Within a mean-field microkinetic model on optB88-vdW//rev-vdW-DF2 (worse than guessing on published processes), thermal ALD of Mo on Mo(110) using bis(ethylbenzene)molybdenum followed by H2O2 (doses: 10 Pa for 2 s then 100 Pa for 10 s, with 5 s purges, PhEt: ethylbenzene) (remark: this model missed its lab check; the model has no sink for the precursor's carbon, so any that stays limits growth; no sign that the precursor is stable; saturation is unsure, as dense layers rebuild the surface) is found to have an upper bound of the ALD temperature window, 50–400 °C scan of 400 °C.
rhodium thermal ALD on the Rh(211) surface by alternating Rh(CH2CHCH2)3 and NH3 pulses (doses: 10 Pa for 2 s then 100 Pa for 10 s, with 5 s purges) was studied in a mean-field microkinetic model on rev-vdW-DF2 (worse than guessing on published processes) (remark: this model missed its lab check; every site acts as a step edge in the model; the precursor already loosens a ligand as it lands; the model has no sink for the precursor's carbon, so any that stays limits growth; no sign that the precursor is stable; rests on which adsorbates are assumed to crowd each other; the precursor may go on decomposing, so the real window may end far lower; the film may be impure), where its upper bound of the ALD temperature window, 50–400 °C scan equals 400 °C.
Within a mean-field microkinetic model on rev-vdW-DF2 (worse than guessing on published processes), thermal ALD of Ru on Ru(0001) from Ru(CH3)Cp(CO)2, then O2, then CH3OH (doses: 10 Pa for 2 s then 100 Pa for 10 s then 100 Pa for 10 s, with 5 s purges) (remark: this model missed its lab check; the model has no sink for the precursor's carbon, so any that stays limits growth; no sign that the precursor is stable; rests on which adsorbates are assumed to crowd each other; the precursor may go on decomposing, so the real window may end far lower; the film may be impure) is found to have an upper bound of the ALD temperature window, 50–400 °C scan of 400 °C.
Within a mean-field microkinetic model on r2SCAN+rVV10//rev-vdW-DF2 (worse than guessing on published processes), thermal Ir ALD on Ir(111) using Ir(EtCp)(CO)2 followed by O2 and then H2 (doses: 10 Pa for 2 s then 100 Pa for 10 s then 100 Pa for 10 s, with 5 s purges) (remark: this model missed its lab check; the precursor already loosens a ligand as it lands; the model has no sink for the precursor's carbon, so any that stays limits growth; no sign that the precursor is stable; near this end, may be a numerical spike) is found to have an upper bound of the ALD temperature window, 50–400 °C scan of 400 °C.
Within a mean-field microkinetic model on rev-vdW-DF2 (worse than guessing on published processes), thermal ALD of MoSi2 on Si-terminated hexagonal MoSi2(10-11) from MoF5, then SiH4, then H2 (doses: 10 Pa for 2 s then 100 Pa for 10 s then 100 Pa for 10 s, with 5 s purges) (remark: this model missed its lab check; some by-products' volatility is assumed; saturation is unsure, as dense layers rebuild the surface; a dose's limit may be the assumed depth at some temperatures) is found to have an upper bound of the ALD temperature window, 50–400 °C scan of 400 °C.
Within a mean-field microkinetic model on r2SCAN+rVV10//rev-vdW-DF2 (worse than guessing on published processes), thermal ALD of RhAl on Al/Rh-terminated RhAl(110) from RhCp(CO)2, then AlI3, then H2 (doses: 10 Pa for 2 s then 100 Pa for 10 s then 100 Pa for 10 s, with 5 s purges) (remark: this model missed its lab check; the model has no sink for the precursor's carbon, so any that stays limits growth; no sign that the precursor is stable) is found to have an upper bound of the ALD temperature window, 50–400 °C scan of 400 °C.
a Ni(CH2CHCH2)2/purge/SiH2Cl2/purge thermal ALD cycle for Ni2Si on δ-Ni2Si(100) (Ni-terminated, axes ordered b < a < c) (doses: 10 Pa for 2 s then 100 Pa for 10 s, with 5 s purges) was studied in a mean-field microkinetic model on RPBE//rev-vdW-DF2 (worse than guessing on published processes) (remark: this model missed its lab check; growth from the precursor alone may be false; the precursor already loosens a ligand as it lands; the model has no sink for the precursor's carbon, so any that stays limits growth; no sign that the precursor is stable; some by-products' volatility is assumed), where its upper bound of the ALD temperature window, 50–400 °C scan equals 50 °C.
thermal ALD of CoSi2 on Si-terminated CoSi2(111) from Co(tmeda)Cl2, then SiH3N(CH3)2 (doses: 10 Pa for 2 s then 100 Pa for 10 s, with 5 s purges, tmeda: tetramethylethylenediamine) was studied in a mean-field microkinetic model on r2SCAN+rVV10//rev-vdW-DF2 (worse than guessing on published processes) (remark: this model missed its lab check; growth from the precursor alone may be false; the precursor already loosens a ligand as it lands; the model has no sink for the precursor's carbon, so any that stays limits growth; no sign that the precursor is stable; some by-products' volatility is assumed; saturation is unsure, as dense layers rebuild the surface; a dose's limit may be the assumed depth at some temperatures), where its upper bound of the ALD temperature window, 50–400 °C scan equals 400 °C.